First-principles data

monoclinic Mo₁₆Y₁₅LaO₄₈ (Cm, no. 8) / r2SCAN+U / formation energy -2.96 eV per atom
monoclinic AgCaGe (C2/m, no. 12) / r2SCAN / magnetic moment 0.00 μB per atom
orthorhombic ZrSr₁₁Ba₂₄O₃₆ (Pmmm, no. 47), (011) face / r2SCAN / surface energy 0.38 J/m²
tetragonal Rb₂SiTe₅ (I4/mcm, no. 140) / HSE06 / theoretical band gap 1.20 eV
SrNi4P3 (P4/mmm) / r2SCAN / mean surface energy of the equilibrium shape 0.94 J/m² / flatness of the equilibrium shape 1.44 / elongation of the equilibrium shape 1 / sphericity of the equilibrium shape 0.90 / formation energy of a 5 nm particle -0.617 eV per atom
tetragonal Ir₂ThSi₂ (P4/nmm, no. 129) / RPBE (remark: −1.83 eV on another face) / adsorption energy of O by RPBE -1.155 eV
tetragonal Al₃CuP₂Se₂ (P4̄m2, no. 115) / HSE06 with spin-orbit coupling where it matters, at 300 K / density-of-states mass of the holes in HSE06 1.26 mₑ
orthorhombic AgNiY (Cmcm, no. 63), (130) face, spin-unpolarized / r2SCAN / surface energy 1.13 J/m²
hexagonal RhLa₂Ge₃ (P6/mmm, no. 191) / r2SCAN / density 7.24 g/cm³ / energy above competing phases -35 meV/atom / cohesive energy 5.13 eV/atom / states at Fermi level 0.49 per eV per atom
monoclinic La₂ICl₅ (Cm, no. 8) / HSE06 / theoretical band gap 4.73 eV
Ba2AuScO4 (P4/mmm), start: r²SCAN / GW (G0W0 from r2SCAN) / theoretical band gap 3.47 eV
monoclinic Sr₅Ba₂B₄S₁₃ (C2/c, no. 15) / r2SCAN+rVV10 / shear modulus 24 GPa / Young's modulus 60 GPa
hexagonal Sc₂CSb (P6₃/mmc, no. 194), (101̄0) face / r2SCAN / surface energy 1.09 J/m²
monoclinic ScZn₄Ba₃LiSi₄TeO₂₀ (C2, no. 5) / HSE06 / theoretical least direct gap 5.27 eV
triclinic V₆O₁₁ (P1̄, no. 2) / r2SCAN+rVV10 / density 4.76 g/cm³ / energy above competing phases 0 meV/atom / cohesive energy 6.30 eV/atom / states at Fermi level 0.28 per eV per atom
trigonal HfTeSe (P3m1, no. 156) / r2SCAN+rVV10 / density 7.60 g/cm³ / energy above competing phases 8 meV/atom / cohesive energy 5.22 eV/atom / states at Fermi level 0.03 per eV per atom
rhombohedral ZnSc₃N (R3̄c, no. 167), (101̄4) face / r2SCAN / work function 2.53 eV
tetragonal Ga₃AuNa (I4mm, no. 107) / r2SCAN+rVV10 (remark: with spin-orbit coupling) / energy above competing phases 33 meV/atom
BaIn (P63/mmc) / r2SCAN+rVV10 / formation energy -0.45 eV per atom
hexagonal scandium monosulfide (P6₃/mmc, no. 194) / PBEsol / magnetic moment 0.00 μB per atom
tetragonal Cd₃AuCa₄ (P4/mmm, no. 123) / r2SCAN / bulk modulus 39 GPa
orthorhombic gadolinium scandate, (100) face / r2SCAN (remark: edges about 0.3 eV deeper on a face of like energy) / semilocal electron affinity 1.78 eV / semilocal ionisation energy 6.40 eV
orthorhombic Ag₂GeS₃ (Cmc2₁, no. 36) / r2SCAN / density 4.76 g/cm³ / energy above competing phases 5 meV/atom / cohesive energy 3.38 eV/atom; vs expt.: density = 4.828 g/cm³ (orthorhombic, calculated from lattice parameters, X-ray)
In36TcTe18Se17 (P3m1) / r2SCAN+rVV10 / volume 31.9 Å³ per atom